Formula, Symmetry, System, Functional, Remark, Result
wurtzite aluminum nitride, -, "Y-Be pair (Y_{Al}–Be_{Al}), lowest-energy structure taken separately for each charge", DD-r²SCAN, not checked against measurements, "lowest principal value of the defect elastic dipole, q = -1, Fermi energy at the valence-band maximum (expansion positive) 0.9 eV; intermediate principal value of the elastic dipole tensor (positive = expansive) for charge state -1, Fermi level at the VBM 17.9 eV; P1 in the -1 charge state for EF = Ev (elastic dipole principal values ordered P1 ≥ P2 ≥ P3, positive for dilatation of the crystal) 20.0 eV"
alpha-quartz SiO2, P3221, "Al on Si's site next to Zr on Si's site, in its lowest form at each charge", DD-r²SCAN, the pair may not be bound; not checked against measurements, "lowest principal value of the defect elastic dipole, q = -1, Fermi energy at the valence-band maximum (expansion positive) 2.5 eV; intermediate principal value of the elastic dipole tensor (positive = expansive) for charge state -1, Fermi level at the VBM 5.9 eV; P1 in the -1 charge state for EF = Ev (elastic dipole principal values ordered P1 ≥ P2 ≥ P3, positive for dilatation of the crystal) 12.2 eV"
CaF2, Fm-3m, "Na on Ca's site next to Na on Ca's site, in its lowest form at each charge", DD-r²SCAN, the spin is unsure; the supercell may bias an open shell's anisotropy; not checked against measurements, lowest principal elastic dipole moment at charge 0 (positive sign: defect expands the lattice) -1.5 eV; middle principal value of the elastic dipole tensor Pij at q = 0 (positive = expands the crystal) 2.7 eV; largest principal value of the elastic dipole tensor in charge state 0 (positive for lattice expansion) 5.6 eV
hcp cobalt, -, "vacancy-In pair (V_{Co}–In_{Co}), at the energy minimum of the migration path", RPBE, a rival form or path lies close; this method missed its lab check, lowest principal elastic dipole moment (positive sign: defect expands the lattice) 4.0 eV; median of the three elastic dipole tensor eigenvalues (positive when the crystal tends to expand) 7.1 eV; maximum eigenvalue of the elastic dipole tensor Pij (positive = expansive) 10.6 eV